silicon, Mn_{Si} defect, in its lowest form at each charge | DD-r2SCAN | V_rel (q = +1, E_F = VBM) 4.8 Å3 | relaxation volume in charge state +1 with the Fermi level at the conduction band minimum 2.1 Å3 | linear strain dependence of the formation energy under in-plane biaxial tension on (001), defect charge +1, Fermi level pinned at the valence band edge -37 meV/% | rate of change of formation energy with axial tensile strain, stress applied along [110] only, charge +1, electron chemical potential at the valence band maximum -17 meV/%
the reaction 15/4 Cu(s) + SiH4(g) → 1/4 Cu15Si4(s) + 2 H2(g) | rev-vdW-DF2 (remark: not checked against measurements) | ZPE-uncorrected reaction energy (electronic energies only) -0.49 eV | Gibbs free energy of reaction at 200 °C and 1 bar partial pressure of each gas -1.08 eV | Gibbs free energy of reaction at 300 °C and 1 bar partial pressure of each gas -1.19 eV | Gibbs free energy of reaction at 400 °C and 1 bar partial pressure of each gas -1.31 eV
process e⁻ + Ni(CO)(PH3) → Ni(PH3)⁻ + CO (DEA, gas phase) | B2GP-PLYP-D3(BJ)//ωB97X-D3(BJ) (remark: not checked against measurements; the double hybrid and the other functionals disagree) | thermochemical threshold E_th(0 K) 3.31 eV
YZnSn2 [P4/nmm], r2SCAN structure | LAK + Boltzmann transport with a constant mean free path (remark: the same calculation in r2SCAN missed its lab check) | apparent carrier density 1/(e·abs(⟨R_H⟩)) at 295 K 2.06 ×10²² cm⁻³ | Hall-effect mobility at 295 K per nm of carrier mean free path 1.96 cm²/Vs
the gas-phase dissociation CoO2⁻ → CoO + O⁻ | ωB97M-V//ωB97X-D3(BJ) (remark: not checked against measurements) | 0 K dissociation energy 5.05 eV
bare TaC(100) surface, recoil ejection of C from the surface, kick along the outward normal to the C atom, which has 5 C-Ta bonds to the surface and is outermost, 0.79 nm² cell at 0 K | r2SCAN meta-GGA (remark: not checked against measurements) | energy to remove a neutral C atom to infinity without relaxation 8.83 eV
the reaction Al(CH3CH(CH2)CH3)Cl* → AlCl* + CH3CH(CH2)CH3* on Al/Co-terminated CoAl(110) | harmonic transition-state theory on rev-vdW-DF2 (remark: this method missed its lab check on barriers) | log10 of the rate constant of the forward reaction in s⁻¹ at 200 °C 7.9 | log10 of the rate constant of the forward reaction in s⁻¹ at 300 °C 8.6 | log10 of the rate constant of the forward reaction in s⁻¹ at 400 °C 9.1 | log10 of the reverse reaction rate per site in s⁻¹ at unit coverages and 300 °C 6.4
two-atom system of uncharged Cd and Hf in free space, lowest electronic state found, relative to the separate atoms | scalar-relativistic PBE0 (remark: not checked against measurements; lacks spin-orbit coupling, which matters here) | potential energy of interaction with the atoms 1.8 Å apart 10.24 eV | potential energy of interaction with the atoms 2 Å apart 4.895 eV | potential energy of interaction with the atoms 2.2 Å apart 2.088 eV | potential energy of interaction with the atoms 2.4 Å apart 0.699 eV | potential energy of interaction with the atoms 2.6 Å apart 0.056 eV | potential energy of interaction with the atoms 2.8 Å apart -0.204 eV
c-boron phosphide, O_{P} defect, charge +1, no free-carrier scattering, 1e20 defects/cm³ | PBEsol (partly with r2SCAN force constants) + T-matrix and Boltzmann transport (remark: the same calculation in r2SCAN missed its lab check on dopants that give free carriers) | suppression of the phonon thermal conductivity at 300 K 59 % | added lattice thermal resistivity Δ(1/κ_L) at 300 K 2.9 m K/kW
Si(CH3)3(OC(CH3)(CHC(CH3)(O))) on Mo(110) | rev-vdW-DF2 | shortest C–Mo bond length between adsorbate and surface 2.21 Å | shortest O–Mo bond length between adsorbate and surface 2.11 Å | longest C–C bond in the adsorbed species 1.52 Å | d_max(C-O) within the adsorbate 1.47 Å | intramolecular O–Si bond length of the adsorbed species 1.74 Å | d_max(Si-C) within the adsorbate 1.87 Å
gas-phase dissociative electron attachment e⁻ + ScMe2(OH) → ScMe(OH) + CH3⁻ | CCSD(T)//ωB97X-D3(BJ) (remark: not checked against measurements) | thermochemical threshold E_th(0 K) 2.98 eV
amorphous InGaZnO4 cooled from the melt at 3 K/ps, In atom (bonded to 5 O; 3.08 Å from the defect) at an O vacancy (charge +2; the missing O was bonded to 1 In, 2 Ga and 1 Zn; nearest metals In at 2.2 Å, Zn at 2.4 Å, Ga at 2.5 Å, Ga at 2.8 Å and In at 3.1 Å) | HSE06 on r2SCAN geometries (remark: such values missed their lab check, which had only other elements; a learned potential made the glass) | QCC C_Q for In-115 -182 MHz